polar orthorhombic HfO2 (space group 29) with cation-site Nd at 6.25% and compensating O vacancies on 1.56% of the O sublattice, (001) film at 0% biaxial strain, one quasi-random Hf30Nd2O63 cell; r2SCAN+rVV10; mean Born effective charge on Nd atoms: 4.15 e; mean Born effective charge on Hf atoms: 5.18 e; mean Born effective charge on O atoms: -2.60 e